DFT results

Q: What does r2SCAN and r2SCAN+rVV10 give for C<sub>3</sub>H<sub>9</sub>Cl<sub>3</sub>GaOP in Cc, no. 9?
A: The max. polar LO freq. is 3143 1/cm.

Q: What does r2SCAN+SOC give for electrons in Ga<sub>2</sub>YBO<sub>6</sub> in C2/c, no. 15?
A: The maximum S²σ/τ at 300 K is 2.8 ×10¹⁰ W/(m K² s), the maximum S²σ/τ at 600 K is 7.7 ×10¹⁰ W/(m K² s) and the maximum S²σ/τ at 900 K is 14 ×10¹⁰ W/(m K² s).